Task: estimate the HISS result for an Ag3Te(0001) slab (space group No. 194) (9.5 Å thick film).
Answer: WF 4.17 eV

Q: What does r²SCAN give for Br substituting for Se (Br_Se) in ordered Mg0.25Hg0.75Se (space group No. 215) (substituted fraction x = 1/16)?
A: The substitution energy E_sub is -0.15 eV.

Task: estimate the HSE06 result for Li substituting for Ni in Pt3NiCuAl3 (space group R3) (1 in 4).
Answer: substitution energy E_sub 0.02 eV

Q: What does HSE06 give for Sb substituting for Si (Sb_Si) in FeSi2 (iron disilicide) (space group No. 123) (substituted fraction x = 1/36)?
A: The density of states within about 0.4 eV of the Fermi energy is 0.285 states/eV per atom.

Q: What does LDA give for the neutral Ga vacancy (V_Ga) in AlGa2N4Y (space group No. 25) (supercell size: 32 atoms)?
A: The net magnetic moment of the simulation cell (spin only) is 3 Bohr magnetons and the maximum atom-resolved spin moment is 0.680 Bohr magnetons.

Task: estimate the HISS+SOC result for HgPb2S5Sn2 (space group No. 8).
Answer: conduction-band effective mass 0.33 m₀

Task: estimate the HSE06 result for AlCaGaIr (space group No. 160) (remark: doubtful: it includes the strain energy of another functional's geometry).
Answer: ΔH_f -0.68 eV per atom

Q: What does MACE-MPA-0 (machine-learned potential) give for Au substituting for Si (Au_Si) in Hf2Si (dihafnium silicide) (space group No. 140) (substituted fraction x = 1/8)?
A: The substitution energy E_sub is 1.43 eV.

Q: What does r²SCAN give for an anti-PbCl2-type rubidium telluride(1 1 0) slab (9.4 Å thick film)?
A: The EA is 1.21 eV.
In experiments on Rb2Te (phase not stated), the electron affinity is 0.5 eV.

Task: estimate the vdW-DF3-opt2 result for a neutral Pd vacancy in Mg4IrPdGe2 (space group P-6m2) (32-atom cell, from the pure elements) (remark: doubtful: it includes the strain energy of another functional's geometry).
Answer: E_form 2.58 eV

Task: estimate the r²SCAN+SOC result for a Mg2Pd3Pt(1 0 0) slab (space group No. 65) (6.0 Å thick film).
Answer: theoretical band gap 0.00 eV

Q: What does PBEsol+DMFT give for As substituting for Al in MnCo2Al (space group Fm-3m) (1 in 8)?
A: The maximum long-time d-shell magnetic moment in the paramagnetic phase is 3.293 Bohr magnetons and the maximum instantaneous local moment of a d shell is 3.503 Bohr magnetons.

Q: What does AM05 give for an AlIn4P3Sb2(1 0 0) slab (space group No. 119) (4.3 Å thick film)?
A: The EA is 3.55 eV.

Task: estimate the GGA-PBEsol result for a neutral Sr vacancy in Na2SrSnI6 (space group R3) (40-atom cell).
Answer: net magnetic moment of the simulation cell (spin only) 1.99 Bohr magnetons and maximum atom-resolved spin moment 0.143 Bohr magnetons

Q: What does r²SCANh give for Zn substituting for Hg (Zn_Hg) (site 3 of 5) in CdHg5Te6 (space group No. 1) (substituted fraction x = 1/10)?
A: The theoretical maximum gap around the Fermi energy is 0.368 eV and the theoretical E_gap (HOMO-LUMO) is 0.368 eV.

Task: estimate the optPBE-vdW result for Ge substituting for P (Ge_P) (site 4 of 5) in AsGaIn5P5 (space group No. 156) (substituted fraction x = 1/20) (remark: doubtful: the moment doesn't fit the electron count, so bands are partly filled on this k-mesh).
Answer: net magnetic moment of the simulation cell (spin only) 0.556 Bohr magnetons and maximum atom-resolved spin moment 0.094 Bohr magnetons

Q: What does r²SCAN+rVV10+SOC give for Ag substituting for Mo in Mo3Te4 (space group R-3) (1 in 12) (remark: doubtful: it includes the strain energy of another functional's geometry)?
A: The substitution energy E_sub is 1.53 eV.

Q: What does r²SCAN give for the neutral Zn vacancy (V_Zn) in Co3Zn (space group No. 187) (Zn-rich case, periodic cell with 36 atoms) (remark: doubtful)?
A: The E_form is 1.19 eV.

Q: What does GGA-PBEsol give for a Ca2O6RhRu(1 1 0) slab (space group No. 12) (11.9 Å thick film)?
A: The density of states within about 0.2 eV of the Fermi energy is 0.619 states/eV per atom, the spin polarisation in the vicinity of the Fermi level is -9.94 % and the maximum atom-resolved spin moment is 0.453 Bohr magnetons.

Q: What does HSE06 give for a LaRu(11-20) slab (space group No. 194) (9.7 Å thick film) (remark: doubtful: it includes the strain energy of another functional's geometry)?
A: The specific surface energy is 1.10 J m-2.

Task: estimate the optB86b-vdW result for a neutral As vacancy in Nb4AlC2As (space group P-6m2) (32-atom cell).
Answer: density of states within about 0.4 eV of the Fermi energy 0.424 states/eV per atom

Task: estimate the r²SCAN result for Mo2Si6Ti (space group No. 21).
Answer: ΔH_f -0.47 eV per atom

Q: What does r²SCAN give for an In2Ir2Sr(1 0 0) slab (space group No. 129) (9.0 Å thick film)?
A: The WF is 3.91 eV.

Task: estimate the optB88-vdW result for the (1 0 0) surface of Li2SnO3 (lithium stannate) (space group No. 36) (5.0 Å thick film).
Answer: EA 3.75 eV